When InNpO4 (space group #65) is calculated with r2SCAN+U, the nearest neighbours (Np–O) is 2.05 Å and the nearest neighbours (In–O) is 2.12 Å.
When Ca2Ag2BiSb (space group #6) is calculated with r2SCAN+rVV10, the nearest neighbours (Ca–Ag) is 2.90 Å, the nearest neighbours (Ag–Sb) is 2.91 Å and the nearest neighbours (Ag–Bi) is 2.96 Å.
When AgTiF5 (space group #15) is calculated with r²SCAN, the nearest neighbours (Ti–F) is 1.83 Å and the nearest neighbours (Ag–F) is 2.34 Å.
When Zr4Mn3Rh (space group #47) is calculated with r²SCAN, the nearest neighbours (Zr–Mn) is 2.86 Å and the nearest neighbours (Zr–Rh) is 2.86 Å.